According to r²SCAN with semicore states, a Ga atom (bonded to 4 O at 1.82 to 1.87 Å) in a-In–Ga–Zn–O with cation ratio In:Ga:Zn = 10:1:1 (defect-free, quenched sample 1) (remark: such values missed their lab check; a learned potential made the glass) has a C_Q (e²qQ/h) of ⁷¹Ga of -15.0 MHz.
According to HSE06 on r²SCAN geometries, a Ga atom (bonded to 4 O; 3.89 Å from the defect) at interstitial H (charge +1; as a hydroxyl; nearest metals Ga at 2.4 Å, Ga at 2.5 Å, Ga at 2.6 Å, Ga at 2.6 Å and In at 2.7 Å) in amorphous In-Ga-Zn oxide (In:Ga:Zn = 1:4:1) (remark: such values missed their lab check; a learned potential made the glass) has a C_Q (e²qQ/h) of ⁷¹Ga of 25.3 MHz.
At the HSE06 on r²SCAN geometries level, a Ga atom (bonded to 5 O; 2.43 Å from the defect) at an O vacancy holding one H (charge +1; as H on metal; the missing O was bonded to 2 Ga and 1 Zn; nearest metals Ga at 1.9 Å, Zn at 1.9 Å, Ga at 2.4 Å, Ga at 2.4 Å and Ga at 3.4 Å) in amorphous In-Ga-Zn oxide (In:Ga:Zn = 2:1:1) (remark: such values missed their lab check; a learned potential made the glass; the sign means little, as η is near 1) shows a C_Q (e²qQ/h) of ⁷¹Ga of -10.2 MHz.
At the DFT-r2SCAN level, a Ga atom (bonded to 5 O; 3.24 Å from the defect) at an O vacancy (charge 0; the missing O was bonded to 3 In and 1 Ga; nearest metals In at 1.5 Å, Ga at 1.8 Å, In at 2.6 Å, In at 2.7 Å and Ga at 3.2 Å) in amorphous InGaZnO4 of low density (5.53 g/cm³) (remark: such values missed their lab check; a learned potential made the glass; includes a lasting rearrangement of the glass) shows a C_Q (e²qQ/h) of ⁷¹Ga of 13.3 MHz and a quadrupole asymmetry parameter η of 0.59.
At the DFT-r2SCAN level, a Ga atom (bonded to 4 O; 2.91 Å from the defect) at an O vacancy holding one H (charge +1; as H on metal; the missing O was bonded to 1 In and 3 Ga; nearest metals Ga at 2.0 Å, In at 2.3 Å, Ga at 2.4 Å, Ga at 2.9 Å and In at 3.6 Å) in amorphous In-Ga oxide (In:Ga = 1:5) (remark: such values missed their lab check; a learned potential made the glass) shows a C_Q (e²qQ/h) of ⁷¹Ga of 13.2 MHz and a quadrupole asymmetry parameter η of 0.75.
According to LAK on r²SCAN geometries, a Ga atom (bonded to 4 O at 1.82 to 1.89 Å) (the higher in coupling of 2 such) in a-In–Ga–Zn–O with cation ratio In:Ga:Zn = 2:2:1 (defect-free, quenched sample 4) (remark: such values missed their lab check; a learned potential made the glass) has a C_Q (e²qQ/h) of ⁷¹Ga of 24.7 MHz.
At the DFT-r2SCAN level, a Ga atom (bonded to 5 O; 3.76 Å from the defect) at interstitial H (charge -1; as H on metal; nearest metals Ga at 1.6 Å, Ga at 2.5 Å, Ga at 2.6 Å, Ga at 2.8 Å and Ga at 3.7 Å) in non-crystalline Ga₂O₃ (remark: such values missed their lab check; a learned potential made the glass; usually not the lowest form at this charge; includes a lasting rearrangement of the glass) shows a C_Q (e²qQ/h) of ⁷¹Ga of 8.4 MHz and a quadrupole asymmetry parameter η of 0.59.
At the LAK on r²SCAN geometries level, a Ga atom (bonded to 4 O; 3.74 Å from the defect) at interstitial H (charge -1; as a hydroxyl; nearest metals In at 2.6 Å, Ga at 2.6 Å, In at 2.6 Å, Ga at 2.9 Å and Ga at 3.3 Å) in a-In–Ga–Zn–O with cation ratio In:Ga:Zn = 1:2:1 (remark: such values missed their lab check; a learned potential made the glass; metals trap two of the electrons, and in HSE06 such forms are almost never as stable as charge +1; includes a lasting rearrangement of the glass) shows a C_Q (e²qQ/h) of ⁷¹Ga of 18.7 MHz.
According to LAK on r²SCAN geometries, a Ga atom (bonded to 5 O; 3.66 Å from the defect) at an O vacancy (charge +2; the missing O was bonded to 3 In; nearest metals In at 2.3 Å, In at 2.4 Å, In at 2.5 Å, In at 2.8 Å and Ga at 3.7 Å) in a-InGaO (In:Ga = 3:1) (remark: such values missed their lab check; a learned potential made the glass) has a C_Q (e²qQ/h) of ⁷¹Ga of 21.8 MHz.
According to DFT-r2SCAN, a Ga atom (with a share of the trapped electrons; neighbours O at 1.86, 1.91 and 1.93 Å; nearest metal Ga at 2.43 Å; 2.97 Å from the defect) at interstitial H (charge -1; as a hydroxyl; nearest metals Ga at 2.4 Å, In at 2.6 Å, Ga at 2.9 Å, Ga at 3.0 Å and Ga at 3.1 Å) in a-InGaO (In:Ga = 1:1) (remark: such values missed their lab check; a learned potential made the glass; metals trap two of the electrons, and in HSE06 such forms are almost never as stable as charge +1; includes a lasting rearrangement of the glass; the sign means little, as η is near 1) has a C_Q (e²qQ/h) of ⁷¹Ga of 16.8 MHz and a quadrupole asymmetry parameter η of 0.94.
At the DFT-r2SCAN level, a Ga atom (bonded to 4 O; 3.64 Å from the defect) at interstitial H (charge -1; as a hydroxyl; nearest metals Zn at 2.4 Å, In at 2.7 Å, Ga at 2.7 Å, Zn at 2.7 Å and In at 2.8 Å) in amorphous In-Ga-Zn oxide (In:Ga:Zn = 1:3:2) (remark: such values missed their lab check; a learned potential made the glass; metals trap two of the electrons, and in HSE06 such forms are almost never as stable as charge +1; includes a lasting rearrangement of the glass) shows a C_Q (e²qQ/h) of ⁷¹Ga of -13.9 MHz and a quadrupole asymmetry parameter η of 0.58.
According to LAK on r²SCAN geometries, a Ga atom (neighbours O at 1.76, 1.84 and 1.86 Å; H at 1.62 Å; nearest metal Ga at 2.95 Å; 1.62 Å from the defect) at an O vacancy holding one H (charge +1; as H on metal; the missing O was bonded to 3 Ga; nearest metals Ga at 1.7 Å, Ga at 1.8 Å, Ga at 2.2 Å, Ga at 3.5 Å and Ga at 3.5 Å) in amorphous Ga-Zn oxide (Ga:Zn = 5:1) (remark: such values missed their lab check; a learned potential made the glass) has a C_Q (e²qQ/h) of ⁷¹Ga of -25.9 MHz and a quadrupole asymmetry parameter η of 0.39.
At the DFT-r2SCAN level, a Ga atom (neighbours O at 1.79, 1.84, 1.87 and 1.87 Å; nearest metal Ga at 3.08 Å; 2.82 Å from the defect) at interstitial H (charge +1; as a hydroxyl; nearest metals Ga at 2.4 Å, In at 2.6 Å, Zn at 2.6 Å, Ga at 2.8 Å and In at 3.1 Å) in a-In–Ga–Zn–O with cation ratio In:Ga:Zn = 3:2:1 (remark: such values missed their lab check; a learned potential made the glass; the sign means little, as η is near 1) shows a C_Q (e²qQ/h) of ⁷¹Ga of -14.0 MHz and a quadrupole asymmetry parameter η of 0.93.
At the DFT-r2SCAN level, a Ga atom (bonded to 4 O; 3.92 Å from the defect) at an O vacancy holding two H (charge +2; as one H on metal and a hydroxyl; the missing O was bonded to 3 In and 1 Zn; nearest metals In at 2.0 Å, Zn at 2.1 Å, In at 2.3 Å, In at 2.7 Å and Ga at 3.1 Å) in a-In–Ga–Zn–O with cation ratio In:Ga:Zn = 4:2:3 (remark: such values missed their lab check; a learned potential made the glass) shows a C_Q (e²qQ/h) of ⁷¹Ga of 19.7 MHz and a quadrupole asymmetry parameter η of 0.88.
At the DFT-r2SCAN level, a Ga atom (bonded to 4 O; 2.52 Å from the defect) at interstitial H (charge +1; as a hydroxyl; nearest metals Zn at 2.4 Å, In at 2.5 Å, Ga at 2.5 Å, Ga at 2.5 Å and Zn at 2.6 Å) in amorphous In-Ga-Zn oxide (In:Ga:Zn = 2:1:2) (remark: such values missed their lab check; a learned potential made the glass) shows a C_Q (e²qQ/h) of ⁷¹Ga of 23.3 MHz and a quadrupole asymmetry parameter η of 0.36.
According to r²SCAN with semicore states, a Ga atom (bonded to 4 O at 1.83 to 1.88 Å) in a-In–Ga–Zn–O with cation ratio In:Ga:Zn = 1:1:4 (defect-free, quenched sample 1) (remark: such values missed their lab check; a learned potential made the glass) has a C_Q (e²qQ/h) of ⁷¹Ga of 14.8 MHz.